Formula, Space group, System, Functional, Density of states within about 0.4 eV of the Fermi level [states/eV per atom]
Sc2Ir3Rh3B4, #10, -, BEEF-vdW, 0.422
Y5Ru4Ga, #123, "neutral vacancy on the Y sublattice (8-fold site), cell size N_atoms = 40", PBEsol, 0.859